DFT results

compound & symmetry & system & method & remark & result \\
\hline
Er3Tl4 & R-3 & - & DFT (r2SCAN) & - & density 12.02 g/cm^3; energy above the convex hull of competing phases 8 meV/atom; total DOS at the Fermi energy 0.62 per eV per atom \\
HfMoO4 & Cmmm & (010) surface & DFT (r2SCAN) & - & vacuum work function 4.13 eV \\
Zn4BeS5 & I-4m2 & - & Boltzmann equation in the hybrid HSE06 & - & κC/(κP + κC) at room temperature (phonon BTE, HSE06) 1.00 %; ratio of maximum to minimum directional lattice thermal conductivity at room temperature from the Boltzmann transport equation with HSE06 1.36; lowest principal lattice thermal conductivity κ_lat at room temperature with the HSE06 hybrid functional 15.5 W m⁻¹ K⁻¹; average phonon linewidth as a percentage of frequency at room temperature from a BTE calculation at the HSE06 level 1.30 %; direction-averaged lattice thermal conductivity κ_lat at room temperature from the HSE06 phonon BTE 19.22 W m⁻¹ K⁻¹ \\
Ho2Ga3Si & P6/mmm & spin-orbit: if heavy & isotropic Eliashberg theory in r²SCAN & - & isotropic Eliashberg Tc 0.6 K \\
BaAu2Sn2 & P4/nmm & (100) surface & DFT (r2SCAN) & - & surface energy 0.65 J/m^2 \\
Mn2TiO4 & Pnma & - & r²SCAN+U & without scattering by spins & κL along a at room temperature (BTE, r2SCAN+U) 1.37 W m⁻¹ K⁻¹; lattice thermal conductivity along the b axis at room temperature (BTE, r2SCAN+U) 2.71 W m⁻¹ K⁻¹; lattice thermal conductivity along the c axis at room temperature (BTE, r2SCAN+U) 2.61 W m⁻¹ K⁻¹; largest eigenvalue of κ_lat (r2SCAN+U, phonon BTE, T = 300 K) 2.71 W m⁻¹ K⁻¹; average lattice thermal conductivity of the isotopically pure crystal at room temperature (BTE, r2SCAN+U) 2.24 W m⁻¹ K⁻¹ \\
In2SnO5 & I41/amd & - & DFT (r2SCAN) & - & E_f -1.66 eV atom⁻¹ \\
β-Ca & - & - & DFT (r2SCAN) & - & phonon-limited resistivity at room temperature along the most conductive direction (r2SCAN, with any spin-orbit correction) 9.06 μΩ-cm \\
TiV6Cr & Pm-3 & - & Meep, on r²SCAN & - & wire grid polarizer contrast ratio at 193 nm 11.8 dB; transmittance of the wire-grid polariser at a wavelength of 193 nm 29 % \\
FeAs2S4 & Pnma & - & hybrid DFT (HSE06) & - & calculated energy gap 1.48 eV \\
Sn3S4 & C2/m & - & r²SCAN+rVV10 & - & magnetization M 0.00 μB per atom \\
LiMg2Ag2 & Cmcm & (101) facet & DFT (r2SCAN) & - & vacuum work function 3.38 eV \\
GeTe2 & I-42d & - & DFT (r2SCAN) & - & lattice thermal conductivity along the a axis at room temperature from the Boltzmann transport equation with r2SCAN 1.27 W m⁻¹ K⁻¹; b-axis κl at room temperature obtained by solving the BTE with the r²SCAN functional 1.27 W m⁻¹ K⁻¹; κL along c at room temperature (r2SCAN-BTE) 1.90 W m⁻¹ K⁻¹; phonon MFP at 50% of cumulative κL at room temperature from the Boltzmann transport equation with r2SCAN 20.6 nm; Tr(κL)/3 of the isotopically pure material at room temperature (BTE, r2SCAN functional) 1.51 W m⁻¹ K⁻¹; τ_4ph⁻¹/τ_tot⁻¹ for heat-carrying modes (r2SCAN-BTE, T = 300 K) 15.0 % \\
La2CrO6 & C2/c & - & DFT (r2SCAN) & - & lattice thermal conductivity along the a axis at room temperature from the Boltzmann transport equation with r2SCAN 1.50 W m⁻¹ K⁻¹; b-axis κl at room temperature obtained by solving the BTE with the r²SCAN functional 2.27 W m⁻¹ K⁻¹; κL along c at room temperature (r2SCAN-BTE) 2.62 W m⁻¹ K⁻¹; phonon MFP at 50% of cumulative κL at room temperature from the Boltzmann transport equation with r2SCAN 10.4 nm; Tr(κL)/3 of the isotopically pure material at room temperature (BTE, r2SCAN functional) 2.10 W m⁻¹ K⁻¹; τ_4ph⁻¹/τ_tot⁻¹ for heat-carrying modes (r2SCAN-BTE, T = 300 K) 21.1 % \\
Ca4SbBr5 & Cmmm & wavelength: 355, thickness: 2000, diameter: 80, bias: 5, gap: HSE06, bands: semilocal & HSE06, with r²SCAN's spin-orbit correction & - & calculated energy gap of the photodiode's absorbing layer 2.39 eV \\
ZrGeO3 & R-3 & - & derived from AMSET without the carriers' screening of phonons (r²SCAN's bands fitted to HSE06's, with spin-orbit coupling), and from the phonons' Boltzmann equation (r²SCAN+U+rVV10) & - & ZT_max (p-type, T = 600 K, κph scaled from 300 K) 0.0359 \\
Sc6FeSb2 & P-62m & - & DFT (r2SCAN) & - & shear modulus μ 46 GPa; tensile modulus 114 GPa \\
Fe6Ga2B & P4/mmm & - & DFT (r2SCAN) & - & cell volume per atom 11.7 Å³ per atom \\
CaSeO3 & Pnma & - & DFT (r2SCAN) & - & magnetization M 0.00 μB per atom \\
B2 PbSe & - & (211) facet & r²SCAN+rVV10 & perhaps lowered by a distortion & surface energy 0.27 J/m^2 \\
Mg5CdO6 & C2/m & - & DFT (r2SCAN) & - & lattice thermal conductivity along the a axis at room temperature from the Boltzmann transport equation with r2SCAN 9.46 W m⁻¹ K⁻¹; b-axis κl at room temperature obtained by solving the BTE with the r²SCAN functional 8.16 W m⁻¹ K⁻¹; κL along c at room temperature (r2SCAN-BTE) 10.00 W m⁻¹ K⁻¹; phonon MFP at 50% of cumulative κL at room temperature from the Boltzmann transport equation with r2SCAN 42.8 nm; Tr(κL)/3 of the isotopically pure material at room temperature (BTE, r2SCAN functional) 9.38 W m⁻¹ K⁻¹; τ_4ph⁻¹/τ_tot⁻¹ for heat-carrying modes (r2SCAN-BTE, T = 300 K) 6.9 % \\
defect chalcopyrite ZnIn2Te4 & - & - & DFT (r2SCAN) & - & static dielectric constant κ 11.6 \\
CdMoN2 & P63/mmc & (10-14) surface & DFT (r2SCAN) & - & vacuum work function 4.55 eV \\
KInSe2 & I-42d & (211) surface & DFT (r2SCAN) & - & surface energy 0.39 J/m^2 \\
CaTi2O5 & Pmmn & - & Boltzmann equation in r²SCAN & - & ratio of coherence conductivity κc to total lattice thermal conductivity κL at room temperature (BTE with the r2SCAN functional) 6.80 %; ratio of maximum to minimum directional lattice thermal conductivity at room temperature from the Boltzmann transport equation with the r2SCAN functional 1.98; 300 K lattice thermal conductivity (LTC) in the lowest-κ direction from r2SCAN Boltzmann transport calculations 4.40 W m⁻¹ K⁻¹; average phonon broadening relative to mode frequency at room temperature from the BTE with the r2SCAN functional 1.83 %; orientationally averaged κ_lat at room temperature from r2SCAN 6.01 W m⁻¹ K⁻¹ \\
Er3B5O12 & Pmna & - & Boltzmann equation in r²SCAN & - & ratio of coherence conductivity κc to total lattice thermal conductivity κL at room temperature (BTE with the r2SCAN functional) 9.50 %; average phonon broadening relative to mode frequency at room temperature from the BTE with the r2SCAN functional 1.07 %; average lattice thermal conductivity at room temperature from the Boltzmann transport equation with r2SCAN 7.73 W m⁻¹ K⁻¹; isotropically averaged lattice contribution to the thermal conductivity for a crystallite size of 20 nm at room temperature (DFT, r2SCAN) 2.55 W m⁻¹ K⁻¹ \\
Ba3TiO5 & I4/mcm & - & DFT (r2SCAN) & - & B0 75 GPa \\
CaCo2Mn2O8 & Imm2 & - & r²SCAN+U & the magnetic order is undecided & magnetization M 0.46 μB per atom \\
Mn2InCr3Se8 & R-3m & - & DFT (r2SCAN) & - & B0 70 GPa \\
Y2ZnO2 & I4/mmm & - & DFT (r2SCAN) & - & B0 77 GPa \\
AgCuCdSiSe4 & I-4 & - & DFT (r2SCAN) & - & lattice thermal conductivity along the most conductive direction at room temperature (BTE, r2SCAN) 1.22 W m⁻¹ K⁻¹ \\
Hf2Zr2C3 & C2/c & - & DFT-PBEsol & - & phonon-limited resistivity along the most conductive direction at room temperature 16.53 μΩ-cm; resistivity anisotropy ρ_max/ρ_min 1.39; phonon contribution to the electrical resistivity at 77 K (Ziman formula) 1.67 μΩ-cm; temperature coefficient of the phonon-limited resistivity at room temperature 0.475 % per K; τ_Drude(300 K) 23.5 fs; PBEsol plasma energy 3.23 eV \\